r2SCAN+rVV10 run on SnF4(001), top Sn atom (originally bonded to 6 F) carrying 1 en (en = ethylenediamine), 1.65 nm² cell finished: Bader charge on Sn = 2.68 e, total Bader charge of the ligands = 0.48 e, displacement of the Sn atom toward the vacuum = 0.29 Å, shortest bond length between the Sn atom and the surface = 2.05 Å, remaining back-bond count of the Sn atom to the surface = 4